Simulation summary

crystal, space group, system, method, remark, result
(110)-oriented V5Cr3 surface, P4/mmm, 6.1 Å thin film, r2SCAN, -, DOS near EF (about ±0.2 eV) 1.181 states/eV per atom
Nb4InB2P, P-6m2, -, PBEsol, -, DOS near EF (about ±0.2 eV) 0.233 states/eV per atom; Voigt–Reuss–Hill shear modulus 109.4 GPa; Young's modulus E in the Hill approximation 272.6 GPa; single-crystal elastic constant C11 296.1 GPa; single-crystal elastic constant C12 117.9 GPa; single-crystal elastic constant C13 117.5 GPa
(11-20)-oriented HfTi3Bi2P2 surface, P3m1, 5.5 Å thin film, PBEsol, doubtful, DOS near EF (about ±0.2 eV) 0.468 states/eV per atom
TaMoS3Te, P2/m, "atomically thin sheet, 1 monolayer", HSE06, -, DOS near EF (about ±0.2 eV) 0.361 states/eV per atom
(111)-oriented BaBi3 surface, Pm-3m, 5.8 Å thin film, PBEsol, doubtful, DOS near EF (about ±0.2 eV) 0.498 states/eV per atom
(100)-oriented ZrNi2Si2 surface, I4/mmm, 11.2 Å thin film, r2SCAN, -, DOS near EF (about ±0.2 eV) 0.707 states/eV per atom
MgYPt2, -, "(110) thin film, t ≈ 7 Å, outermost Mg atoms replaced with Al", rev-vdW-DF2, -, DOS near EF (about ±0.2 eV) 0.343 states/eV per atom
(100)-oriented YRhBi2 surface, P4/nmm, 6.8 Å thin film, LDA, -, DOS near EF (about ±0.2 eV) 0.465 states/eV per atom